First-principles data

With r2SCAN+rVV10, we obtain for PbBiMn2AlO8 in Cm an incompressibility of 94 GPa.